DFT results

| crystal | symmetry | system | functional | remark | result |
|---|---|---|---|---|---|
| orthorhombic VNbO4 | #60 | (010)-oriented surface, 17.2 Å thick film | HSE06 hybrid DFT | doubtful: it includes the strain energy of another functional's geometry | surface energy per unit area 1.38 J/m^2 |
| orthorhombic Ag2HgGeS2Te2 | #42 | Sb-for-Te substitution (Sb_Te), on 1 of 8 sublattice sites | r2SCAN meta-GGA | doubtful: it includes the strain energy of another functional's geometry | substitution energy 0.69 eV |
| Si2CGe | Fmm2 | (110) surface, 9.7 Å film | DFT-LDA | - | calculated min. direct gap 0.419 eV |
| trigonal Co3Ni2Cu5 | #156 | Pd-for-Cu substitution (Pd_Cu) (site 2 of 5), 5% Pd doping | r2SCAN meta-GGA | doubtful: differences from other cells or methods may come from unequal k-meshes, smearings or other settings | spin polarization P close to the Fermi level -52.91 %; cell spin magnetic moment 26.64 μ_B |